DFT results

According to AM05, neutral V_{Ta} (site 2 of 2) in hafnium tantalum carbide Hf3Ta4C7 in C2/m, No. 12 (pure-element reservoirs, 42-atom supercell) (remark: doubtful: it includes the strain energy of another functional's geometry) has a formation energy of 5.13 eV.
According to PBEsol, a neutral O interstitial in TlGeSbBr6 in P312 (27-atom cell) has a largest shift of a host atom of 1.502 Å.
According to DD-RSH-CAM, the scandium gallium nitride Sc3Ga5N8 in I-4m2, No. 119 has an onset of strong absorption (10 per μm) of 4.708 eV, a reflectance at 589 nm of 16.66 %, a refractive index at 589 nm of 2.379, an extinction coefficient at 589 nm of 0.000, a refractive index at 193 nm of 3.172 and an extinction coefficient at 193 nm of 1.707.
According to PBEsol, a (001)-oriented surface of Ta-Rh compound TaRh in P4/nmm, No. 129 (17.9 Å thick film) has a surface energy of 3.16 J/m².
At the r²SCAN level, Al2GaInB2Sb6 in P1, No. 1 shows a density of 5.244 g/cm³, a mean distance to the nearest neighbour of 2.457 Å, a lattice constant a of 7.234 Å, a lattice constant b of 7.245 Å, a lattice constant c of 7.305 Å and a mean distance from Ga to its 4 nearest neighbours of 2.614 Å.
According to HSE06, Ge_{As} (site 4 of 5) in GaIn7As5Sb3 in Pm, No. 6 (substitution level 1/10) has a calculated gap between filled and empty levels of 0.000 eV.
At the HSE06 level, a (10-11)-oriented surface of D019 Ir3W (12.9 Å thick film) shows a calculated band gap of 0.00 eV.
According to v2-sregTM, a (100)-oriented surface of PdBaSiGe2 in I4mm, No. 107 (9.0 Å thick film) has a work function of 3.63 eV.